Compound	Symmetry	Method	Result
La3Ir2Ge7	Cmmm	DFT-r2SCAN	mean atoms-in-molecules (AIM) basin volume for La 21.5 Å³; mean atoms-in-molecules (AIM) basin volume for Ir 23.1 Å³; mean atoms-in-molecules (AIM) basin volume for Ge 20.5 Å³
ZrPdSn	Pnma	DFT-HSE06	theoretical bandgap energy 0.00 eV
In2ZrF6	P-3m1	DFT-r2SCAN	minimum Zr–F interatomic distance 2.02 Å; minimum In–F interatomic distance 2.30 Å
AgZnF5	P-1	r²SCAN shifted to the HSE06 gap	refractive index n (λ → ∞) 2.20; optical dielectric constant 4.82; real part of the complex refractive index at 589 nm 2.49; static electronic birefringence 0.805; optical birefringence at 589 nm 1.564; direct absorption edge (α = 1 μm⁻¹) 1.65 eV
FrAgGeO3	C2/m	DFT-r2SCAN	number of 2p electrons per oxygen atom in filled states 5.0; occupied O 2p band center relative to the valence band maximum -2.90 eV
Y4ZrSi3	P-31m	DFT-r2SCAN	bulk elastic modulus 81 GPa
Na2WTe4O12	C2/c	DFT-r2SCAN	electron density-of-states effective mass 4.5 mₑ; electron effective density of states (Nc) at 300 K 2.4e+20 cm⁻³; energy separation to the next conduction band 0.00 eV; hole eff. mass 3.1 mₑ; valence-band density-of-states effective mass 6.4 mₑ; valence band effective density of states Nv at 300 K 4.1e+20 cm⁻³
HfTa5	Cmmm	DFT-r2SCAN	imaginary dielectric function ε2 (interband only) at 0.5 eV 120; imaginary dielectric function ε2 (interband only) at 0.75 eV 60; imaginary dielectric function ε2 (interband only) at 1 eV 26; imaginary dielectric function ε2 (interband only) at 1.25 eV 15; imaginary dielectric function ε2 (interband only) at 1.5 eV 10; imaginary dielectric function ε2 (interband only) at 2 eV 6.4
Y4TiSi2O9F6	Cmcm	DFT-r2SCAN	pressure coefficient of the band gap dE_g/dP 11.2 meV/GPa; theoretical volume deformation potential of the band gap aV -1.55 eV; theoretical direct-gap volume deformation potential aV -1.55 eV; B 137 GPa
TlCu2AsBr6	R-3	r²SCAN+rVV10 shifted to the HSE06 gap	refractive index n (λ → ∞) 2.38; optical dielectric constant 5.65; real part of the complex refractive index at 589 nm 2.69; static electronic birefringence 0.216; optical birefringence at 589 nm 0.358; direct absorption edge (α = 1 μm⁻¹) 2.58 eV
Ba2Pd2Sb	C2/c	r²SCAN+rVV10	minimum Pd–Sb interatomic distance 2.81 Å; minimum Ba–Pd interatomic distance 3.20 Å
Sr4N2Br	R-3m	r²SCAN+rVV10	minimum Sr–N interatomic distance 2.60 Å; minimum Sr–Br interatomic distance 3.23 Å
Pd8AlSe2	C2/m	DFT-r2SCAN	number of 4d electrons per palladium atom in filled states 9.3; mean energy of the filled palladium 4d states measured from the Fermi level -2.77 eV; number of 3p electrons per aluminum atom in filled states 2.0; mean energy of the filled aluminum 3p states measured from the Fermi level -3.68 eV; number of 4p electrons per selenium atom in filled states 4.2; mean energy of the filled selenium 4p states measured from the Fermi level -5.47 eV
C12H20Cl2N2O2Pd	P21	r²SCAN+rVV10	average electron effective mass 17.00 mₑ
CmMnAsO	P4/nmm	DFT-HSE06	theoretical bandgap energy 1.45 eV
NaLaCoWO6	P21	r²SCAN+U	stiffness coefficient c46 -0.9 GPa
Ti3Se3S	P63/m	DFT-r2SCAN	unscreened Drude plasma frequency ħω_p 1.75 eV; lowest unscreened intraband plasma energy over electric-field directions 1.55 eV; ħω of the lowest plasmon 20.15 eV; solar-weighted absorptance of an optically thick sample 56 %; daylight transmittance of a 10 nm film 44 %; width of the hyperbolic region 0.00 eV
RaCrF4	I4/mcm	r²SCAN+U	zz component of the F electric-field-gradient tensor in its principal axis system 5.66 ×10²¹ V/m²; (Vxx − Vyy)/Vzz at the F site 0.36
Cs2NaGdSb2	Ibam	r²SCAN+rVV10	VB1–VB2 splitting in the spin channel of the VBM 0.14 eV
H3S2	P1	r²SCAN+rVV10	E_above_hull 27 meV/atom; energy of cohesion 2.76 eV per atom; D_calc 1.51 g/cm3
KLaTe2	R-3m	r²SCAN+rVV10	mean atoms-in-molecules (AIM) basin volume for K 22.6 Å³; mean atoms-in-molecules (AIM) basin volume for La 23.9 Å³; mean atoms-in-molecules (AIM) basin volume for Te 53.5 Å³
La4Pd12In	Im-3m	DFT-r2SCAN	real part of the relative permittivity at 633 nm 8.4; imaginary dielectric function ε2(633 nm) 18
Li5BiSi2O8	C2	r²SCAN shifted to the HSE06 gap	direct absorption edge (α = 1 μm⁻¹) 3.97 eV; theoretical energy difference ΔE (absorption onset minus band gap) 0.13 eV; direct absorption edge (α = 10 μm⁻¹) 4.12 eV; absorption coefficient at 589 nm from direct transitions 0.00 per μm; η_max of an ideal 0.5 μm thick solar cell (direct transitions only) 0.0 %
AcO(NO3)	Pmmn	DFT-r2SCAN	effective mass of electrons along the crystallographic b axis 4.7 mₑ; electron effective mass along the a axis 6.4 mₑ; electron mass parallel to the c-axis 20 mₑ
RbNaLaBr5	C2/c	r²SCAN+rVV10	electron mass parallel to the c-axis 38 mₑ
V2Mn2Ga	I4mm	DFT-r2SCAN	absorption cross section per unit volume of a small sphere in water from 400 to 700 nm 9.9 μm²/μm³; absorption cross section per unit volume of a small sphere in water from 700 to 1350 nm 3.7 μm²/μm³
PbOsO4	Cmcm	DFT-r2SCAN	theoretical bandgap energy 0.00 eV
La2Co4Ge3Sb	P4mm	DFT-r2SCAN	magnetic moment per atom 0.00 μB per atom
CaNi2Al4	Pnma	DFT-r2SCAN	atomic volume 15.8 Å^3/atom
BaAgAuZn	R3m	DFT-r2SCAN	R at λ = 450 nm 57 %; R at λ = 550 nm 64 %; R at λ = 633 nm 66 %; R at λ = 650 nm 66 %
Sr4Pt	Cmce	r²SCAN+rVV10	CIELAB lightness 83; CIE a* -3; CIE b* 9; C*ab 9
SrPbGeS4	P21/m	r²SCAN+rVV10	ΔE(VB1–VB2) 0.18 eV